First-principles data

α-cristobalite SiO2(101) with 4.9 single silanols per nm², surface O atom (bonded to H and Si, and to Zn of the adsorbate; donating an H bond to O; level with the adsorbate-free surface's top heavy atom) beside the adsorbed product of the step O-ZnMe* + O3 → O-Zn(OOOMe)* (earlier: ZnMe2 binds at O-H and loses Me as CH4), coverage 0.61 per nm² / r²SCAN on r²SCAN+rVV10 geometries (remark: the product may have lower forms) / ground-state QTAIM charge of O -1.47 e / Bader charge of O with the core hole (hole charge included) -0.93 e
hydroxylated β-Ga2O3(010), with 5.8 terminal OH and 5.8 bridging OH per nm², O atom (in CH3O3S; bonded to S; accepting an H bond from O; one of 2 alike) of the adsorbed product of the step OH* + MeSO3H → O3SMe* + H2O, coverage 0.73 per nm² / r²SCAN on r²SCAN+rVV10 geometries (remark: the product may have lower forms) / ground-state QTAIM charge of O -1.35 e / Bader charge of O with the core hole (hole charge included) -0.75 e / gain in QTAIM electron population of the adsorbate due to the core hole (exaggerates the charge transfer) 0.12 / peak-to-peak variation of the initial-state oxygen 1s shift among like atoms 0.15 eV
hydroxylated α-Al2O3(0001), with 5.1 terminal OH and 5.1 bridging OH per nm², surface O atom (bonded to 3 Al; accepting an H bond from O; 2.4 Å below the adsorbate-free surface's top heavy atom) beside intact adsorbed pyridine, coverage 0.73 per nm² / r²SCAN on r²SCAN+rVV10 geometries (remark: a bond of the surface opens) / ground-state QTAIM charge of O -1.63 e / Bader charge of O with the core hole (hole charge included) -0.93 e
clean (110) surface of InAs, O atom (in OH; bonded to H, and to In of the surface) of the adsorbed product of the step H2O → OH* + H* (H2O dissociates at a bond to H), areal coverage of 0.64 per square nanometer / r²SCAN on r²SCAN+rVV10 geometries (remark: the product may have lower forms) / ground-state QTAIM charge of O -1.25 e / Bader charge of O with the core hole (hole charge included) -0.77 e / gain in QTAIM electron population of the adsorbate due to the core hole (exaggerates the charge transfer) 0.34
monoclinic ZrO2, La-for-Zr substitution next to an O vacancy defect (La_Zr–Vac_O), charge state +1, at the O site coordinated by 3 Zr at 2.05–2.16 Å / r2SCAN / net atomic charge from Bader analysis for one O atom 2.3 Å from the center of the defect -1.30 e / q_Bader(O) for one atom 2.5 Å from the defect center (lower of 2 distinct values at this distance) -1.35 e / O QTAIM charge (single atom, 2.5 Å from the defect centre, higher-valued of 2 site types there) -1.29 e / O Bader charge (mean of 2 atoms, 2.6 Å from defect centre) -1.33 e / net atomic charge from Bader analysis for one Zr atom 2.8 Å from the center of the defect 2.60 e / O Bader charge (mean of 2 atoms, 3.0 Å from defect centre) -1.32 e
monoclinic HfO2, Y-for-Hf substitution next to interstitial F (Y_Hf–F_i), charge -2, atom: O with 2 Hf at 2.00 to 2.08 Å, 1 Y at 2.25 Å, 1 F at 2.32 Å and 1 O at 2.42 Å, 2.2 Å from the defect / r2SCAN / O Bader charge q (ground state) -1.29 e / Δq_Bader(O) relative to the pristine bulk 0.00 e
HfZrO4 (Pc), Al on Zr's site next to Y on Zr's site, polar orthorhombic phase, Hf and Zr in alternate (001) planes, charge 0 / r2SCAN / O QTAIM charge (single atom, 2.9 Å from the defect centre, higher-valued of 2 site types there) -1.34 e / net atomic charge from Bader analysis for one O atom 3.2 Å from the center of the defect -1.33 e / net atomic charge from Bader analysis for one O atom 3.6 Å from the center of the defect -1.45 e / O Bader charge (mean of 2 atoms, 4.0 Å from defect centre) -1.35 e / net atomic charge from Bader analysis for one O atom 4.3 Å from the center of the defect -1.29 e / net atomic charge from Bader analysis for one Hf atom 4.6 Å from the center of the defect 2.65 e
pristine cobalt (0001) substrate, O atom (bonded to C; one of 3 alike) of intact adsorbed W(CO)6, areal coverage of 1.19 per square nanometer / r²SCAN on r²SCAN+rVV10 geometries (remark: at best metastable, as a reacted form is lower) / ground-state QTAIM charge of O -1.12 e
α-SnO (P4/nmm), Na on Sn's site, charge -1, atom: O with 3 Sn at 2.13 to 2.16 Å and 1 Na at 2.30 Å, 2.3 Å from the defect / r2SCAN / O Bader charge q (ground state) -1.33 e / Δq_Bader(O) relative to the pristine bulk -0.01 e
hydroxylated hexagonal La2O3(0001) surface at a coverage of 10.0 OH nm⁻², surface O atom (bonded to 2 La, and to Ti of the adsorbate; 0.1 Å below the adsorbate-free surface's top heavy atom) beside the adsorbed product of the step O-Ti(NMe2)3* + H2O → O-Ti(NMe2)2(OH)* + HNMe2 (earlier: Ti(NMe2)4 binds at O-H and loses NMe2 as HNMe2), areal coverage of 0.83 per square nanometer / r²SCAN on r²SCAN+rVV10 geometries (remark: one of several forms of this termination; the surface is metastable, as it has a lower form; the product may have lower forms; a little less sure, as it converged slowly) / Bader charge of O with the core hole (hole charge included) -0.76 e
pristine titanium (0001) substrate, O atom (in CHO2; bonded to C, and to 3 Ti of the surface; one of 2 alike) of reacted HCOOH (split into CHO2 (on Ti) and H (on Ti)), areal coverage of 0.84 per square nanometer / r²SCAN on r²SCAN+rVV10 geometries (remark: other products may be lower) / ground-state QTAIM charge of O -1.24 e / Bader charge of O with the core hole (hole charge included) -0.78 e / gain in QTAIM electron population of the adsorbate due to the core hole (exaggerates the charge transfer) 0.55 / peak-to-peak variation of the initial-state oxygen 1s shift among like atoms 0.12 eV
rutile TiO2 (P42/mnm), Cr on Ti's site, charge +2 / r2SCAN / O Bader charge (mean of 3 atoms, 1.7 Å from defect centre) -0.90 e / O Bader charge (mean of 2 atoms, 2.0 Å from defect centre) -1.09 e / net atomic charge from Bader analysis for one O atom 2.2 Å from the center of the defect -1.10 e / Ti Bader charge (mean of 2 atoms, 3.0 Å from defect centre) 2.33 e / net atomic charge from Bader analysis for one O atom 3.3 Å from the center of the defect -1.16 e / O Bader charge (mean of 3 atoms, 3.4 Å from defect centre) -1.16 e
one additional O atom incorporated in an amorphous Ni50Ta50 matrix, single cell, lowest-energy configuration, local environment Ta (2.13, 2.21, 2.22, 2.25, 2.25, 2.27 Å) / r2SCAN (remark: a learned potential made the glass) / Bader charge on O -1.39 e / estimated partial volume per O atom 3.2 Å3 / max. host atom displacement (Ta moves most) 0.40 angstrom
bare Ta(110), O atom (in ORu; bonded to Ru, and to 2 Ta of the surface) of reacted RuO4 (split into ORu (on Ta) and 3 × O (on Ta)), coverage 0.81 per nm² / r²SCAN on r²SCAN+rVV10 geometries (remark: other products may be lower) / ground-state QTAIM charge of O -1.09 e / Bader charge of O with the core hole (hole charge included) -0.74 e / gain in QTAIM electron population of the adsorbate due to the core hole (exaggerates the charge transfer) 0.74
cubic Y2O3 (Ia-3), Hf on Y's site next to a vacancy of Y, charge -2, on the Y site with 6 O at 2.28 Å and the Y site with 6 O at 2.25 to 2.33 Å, atom: O with 3 Y at 2.13 to 2.24 Å, 2.6 Å from the defect / r2SCAN / O Bader charge q (ground state) -1.42 e / Δq_Bader(O) relative to the pristine bulk 0.05 e